Formula, Symmetry, System, Functional, Remark, ¹⁷O Fermi contact term [MHz], ¹⁷O dipolar hyperfine coupling T (A∥ = a_iso + 2T) [MHz]
α-quartz SiO2, P3_221, "Sn substitutional on Si neighboring a vacant O site, charge -1, spin 1/2, about C1 symmetry, nucleus: O with 2 Si at 1.61 to 1.63 Å, 3.76 Å from the atom with the most spin", r2SCAN on HSE06 geometries, in a test radical the isotropic part was over 25% off the all-electron value, -59.8, -9.26
baddeleyite-type HfO2, -, "Hf interstitial, charge +1, spin 1/2, about C1 symmetry, nucleus: O with 4 Hf at 2.11 to 2.25 Å, 2.24 Å from the atom with the most spin", r2SCAN on HSE06 geometries, in a test radical the isotropic part was over 25% off the all-electron value, -6.80, -2.32
alpha-Al2O3, -, "O interstitial, charge +2, spin 1, about C1 symmetry, nucleus: O with 1 O at 1.33 Å and 3 Al at 1.88 to 2.18 Å, 1.33 Å from the atom with the most spin", r2SCAN on HSE06 geometries, "a lower, rearranged state exists; the ground state is unsure; in a test radical the isotropic part was over 25% off the all-electron value", -17.8, -17.4